We ran B2GP-PLYP-D3(BJ)//ωB97X-D3(BJ) on the gas-phase ion-pair formation e⁻ + Sn(tBu)(NMe2)2 → Sn(NMe2)2⁻ + tBu⁺ + e⁻ (remark: not checked against measurements) and found that its 0 K thermochemical threshold energy is 6.86 eV. We ran PBE0-D3(BJ)//ωB97X-D3(BJ) on dissociative electron attachment to gas-phase RhI(CO)3 producing RhI(CO)2⁻ and CO (remark: not checked against measurements) and found that its 0 K thermochemical threshold energy is -0.88 eV.